Computed values

MgZn3W4O16 in C2 | r2SCAN | excess enthalpy over a mechanical mixture of P2/c ZnWO4 and P2/c MgWO4 -0.254 meV atom⁻¹